[r2SCAN] ThCu2Sn2 (space group P4/nmm, No. 129): mean net atomic charge of Th from Bader analysis = 1.72 e, mean net atomic charge of Cu from Bader analysis = -0.46 e, mean net atomic charge of Sn from Bader analysis = -0.40 e
[r2SCAN] Mn3Co3Si2 (space group R3m, No. 160): V/N = 11.2 Å^3/atom
[r2SCAN] RhPt9Al2 (space group P4/mmm, No. 123): compression modulus = 250 GPa
[r2SCAN] NiInSe2 (space group Cc, No. 9): Ni 3d PDOS per atom integrated over occupied states = 8.8, DOS-weighted average of E − EF over occupied Ni 3d states = -1.99 eV, In 5s PDOS per atom integrated over occupied states = 1.1, DOS-weighted average of E − EF over occupied In 5s states = -6.63 eV, In 5p PDOS per atom integrated over occupied states = 1.5, Se 4p PDOS per atom integrated over occupied states = 4.6
[HSE06] Ba3Zr2S6 (space group R-3c, No. 167): computed energy band gap = 0.00 eV
[HSE06] C18H12Dy2O14 (space group P-1, No. 2) (remark: 4f levels left out): computed minimum direct band gap = 4.32 eV
[r2SCAN] Na5AmO6 (space group C2/m, No. 12): effective electron mass in the b direction = 10 m0, effective electron mass at 10° to the a* axis = 14 m0, electron effective mass along a direction 10° from [001] = 24 m0
[r2SCAN] Ba2AgZn2 (space group Amm2, No. 38): shear modulus = 12.1 GPa, E = 31.1 GPa, Poisson ratio = 0.29, density = 5.49 g/cm^3, bulk modulus of elasticity = 23.5 GPa, universal anisotropy = 1.1
[r²SCAN+rVV10] CsCrSe3 (space group P-1): energy above the ground-state hull = 92 meV/atom, E_coh = 3.39 eV/atom, density = 4.65 g/cm^3
[r2SCAN] Cr2MnFeAl2 (space group P4mm, No. 99): V/N = 13.7 Å^3/atom
[r2SCAN] K2Os(NO)(NO2)2Cl3 (space group P2_1/m, No. 11): hole effective mass along the a axis = 5.4 m0, mh* along b = 6.1 m0
[r2SCAN] MgRh3Ge7 (space group R-3c, No. 167): R at λ = 450 nm = 51 %, R at λ = 550 nm = 52 %, R at λ = 633 nm = 54 %, R at λ = 650 nm = 54 %